Computed values

amorphous InGaZnO4 (cooled at 3 K/ps), O atom (bonded to 2 In and 2 Zn at 1.85 to 2.41 Å), defect-free, quenched sample 5 / r²SCAN (remark: such values missed their lab check; a learned potential made the glass) / ¹⁷O NMR quadrupolar coupling parameter C_Q: 2.52 MHz / η (EFG): 0.56
indium gallium oxide (amorphous, 2 In per 1 Ga), O atom (of a hydroxyl; neighbours Ga at 1.98 Å (which has 3 O), In at 2.28 Å (5 O), In at 2.30 Å (6 O); H at 1.009 Å; 1.01 Å from the defect) at interstitial H (charge -1; as a hydroxyl; nearest metals Ga at 2.4 Å, In at 2.7 Å, In at 2.8 Å, In at 2.8 Å and In at 3.2 Å) / LAK on r2SCAN geometries (remark: such values missed their lab check; a learned potential made the glass; it may ionize in a larger cell; metals trap two of the electrons, and in HSE06 such forms are almost never as stable as charge +1; the sign means little, as η is near 1) / ¹⁷O NMR quadrupolar coupling parameter C_Q: 4.25 MHz / η (EFG): 0.95
amorphous indium gallium zinc oxide with an atomic ratio of In:Ga:Zn = 2:2:1, O atom (bonded to 3 In and 1 Ga at 1.93 to 2.53 Å), defect-free, melt-quenched sample 6 / HSE06 on r2SCAN geometries (remark: such values missed their lab check; a learned potential made the glass) / ¹⁷O NMR quadrupolar coupling parameter C_Q: 3.64 MHz
amorphous indium gallium zinc oxide with an atomic ratio of In:Ga:Zn = 2:1:1, O atom (bonded to 1 In, 1 Ga and 1 Zn; 2.45 Å from the defect) at interstitial H (charge -1; as H on metal; nearest metals Zn at 1.6 Å, Ga at 1.8 Å, In at 3.0 Å, In at 3.2 Å and Zn at 3.3 Å) / LAK on r2SCAN geometries (remark: such values missed their lab check; a learned potential made the glass; usually not the lowest form at this charge) / ¹⁷O NMR quadrupolar coupling parameter C_Q: 4.82 MHz
amorphous indium gallium zinc oxide with an atomic ratio of In:Ga:Zn = 4:1:1, O atom (bonded to 2 In and 1 Ga; 2.61 Å from the defect) at interstitial H (charge +1; as a hydroxyl; nearest metals Zn at 2.5 Å, In at 2.6 Å, Ga at 2.6 Å, In at 2.7 Å and In at 3.0 Å) / HSE06 on r2SCAN geometries (remark: such values missed their lab check; a learned potential made the glass) / ¹⁷O NMR quadrupolar coupling parameter C_Q: 5.08 MHz
amorphous In-Ga-Zn oxide (In:Ga:Zn = 3:1:2), O atom (bonded to 2 In and 1 Zn at 1.92 to 2.15 Å), defect-free, quenched sample 4 / LAK on r2SCAN geometries (remark: such values missed their lab check; a learned potential made the glass; the sign means little, as η is near 1) / ¹⁷O NMR quadrupolar coupling parameter C_Q: -4.49 MHz